Simulation summary

Within r²SCAN+rVV10, the reaction Ge-S + NH3 → Ge-NH2 + H-S of one molecule with one Ge-S bond in non-crystalline GeS₂ (for cleavage of one 2.15 Å bond selected for a low transition-state energy, where the attacked Ge has 3 S neighbors and the departing S has 2 Ge neighbors, with an Ge–S–Ge angle of 105°) (remark: a learned potential made the glass) is found to have a ZPE correction to the energy of the unreacted molecule next to the bond (relative to the free gas and bare glass) of 0.12 eV.

Within one-shot HSE06 on r²SCAN+rVV10 orbitals and geometries, a free-standing (101) film of 6 cation layers cut from tetragonal (P42/nmc) ZrO2 (indexed on a 3.6 × 3.6 × 5.2 Å cell, with 2 H2O taken up on each face, doped with 1 Ti for Zr per 45 Å² cell, dopants in the outermost cation layer) (remark: not checked against measurements; sensitive to the arrangement of H; the k-mesh can miss a band edge) is found to have a vacuum level on the side nearer the dopants minus the valence band edge energy of 7.93 eV, an ionization energy (IE) on the side opposite the dopants of 7.69 eV, a depth of the conduction band minimum below the vacuum level of the face near the dopants of 2.42 eV, an electron affinity (E_vac − EC), far face of 2.18 eV and a theoretical band gap Eg (counting any surface states) of 5.5 eV.